Calculated properties

We ran r2SCAN+rVV10 on PaCI (space group #129) and found that its calculated minimum vertical gap of the isolated monolayer minus its band gap is 0.30 eV, its depth of the highest occupied state below the vacuum level in an isolated layer is 5.19 eV, its ΔE_vac across an isolated layer is 0.00 eV, its calculated band gap shift of the free-standing single layer relative to the bulk is 0.02 eV and its total magnetic moment per area of an isolated single layer is 0 μB per nm².

When SnBeF4 (space group #13) is calculated with rev-vdW-DF2, the calculated minimum vertical gap of the isolated monolayer minus its band gap is 0.04 eV, the depth of the highest occupied state below the vacuum level in an isolated layer is 6.91 eV, the ΔE_vac across an isolated layer is 0.00 eV, the calculated band gap shift of the free-standing single layer relative to the bulk is 0.47 eV and the total magnetic moment per area of an isolated single layer is 0 μB per nm².

When AlOCl (space group Pmmn) is calculated with optB86b-vdW, the calculated minimum vertical gap of the isolated monolayer minus its band gap is 0.27 eV, the depth of the highest occupied state below the vacuum level in an isolated layer is 7.97 eV, the ΔE_vac across an isolated layer is 0.00 eV, the calculated band gap shift of the free-standing single layer relative to the bulk is 0.08 eV and the total magnetic moment per area of an isolated single layer is 0 μB per nm².

When TlBiSeI2 (space group P21/m) is calculated with r2SCAN+rVV10, the calculated minimum vertical gap of the isolated monolayer minus its band gap is 0.00 eV, the depth of the highest occupied state below the vacuum level in an isolated layer is 6.20 eV, the ΔE_vac across an isolated layer is 0.00 eV, the calculated band gap shift of the free-standing single layer relative to the bulk is 0.00 eV and the total magnetic moment per area of an isolated single layer is 0 μB per nm².